## Ga2O3 with an amorphous structure, O atom (bonded to 3 Ga; 2.49 Å from the defect) at an O vacancy holding one H (charge +1; as H on metal; the missing O was bonded to 3 Ga; nearest metals Ga at 1.8 Å, Ga at 1.8 Å, Ga at 2.6 Å, Ga at 3.1 Å and Ga at 3.4 Å)
r²SCAN results
remark: not checked against measurements; a learned potential made the glass; without the cell's charged background, about 0.2 eV higher per unit of positive charge; with the core hole its sign may differ
initial-state O 1s core-level shift (CLS) from the mean O binding energy in the defect-free film: 0.24 eV
O 1s BE shift (initial state only, same atom, defective minus pristine): 0.37 eV

## O-vacancy defect in an a-In-Ga-O film composition of In:Ga = 3:1 (atomic), 180-atom sample no. 4, Fermi level at the conduction band minimum, against ½O2
HSE results
remark: a learned potential made the glass; not checked against measurements
formation energy of the most favorable site in the +2 charge state: 1.35 eV
formation energy of the most favorable site in the 0 charge state: 2.12 eV

## amorphous SiO2 with a surface OH density of 4.1 nm⁻², etch step (*O)2SiF2 + NH3(g) → (*O)SiF2(NH2) + *OH (NH3 breaking the Si-O back bond; once the site has reacted with 1 HF), at the Si that starts bonded to F at 1.57, F at 1.58, O at 1.59 and O at 1.61 Å, whose 1.59 Å bond breaks, 1.45 nm² cell
HSE06-D3(BJ)//r2SCAN+rVV10 results
remark: not checked against measurements; one patch of a glass that a learned potential made; one site of one small amorphous model; the surface is metastable, as it has a lower form
adsorption energy ΔE_ads of the unreacted species (more negative = more strongly bound): -0.80 eV

## zincblende GaAs, V_Ga–As_Ga center, charge -1, atom: As with 4 As at 2.49 to 2.51 Å, part of the defect
r2SCAN ΔSCF results
remark: such values missed their lab check; one k-point can split like atoms by about 0.3 eV; less sure, as charge may have moved towards the hole
As 3d BE shift vs. pristine crystal: 1.52 eV
final-state relaxation contribution to the As 3d BE shift from the perfect-lattice value: -0.26 eV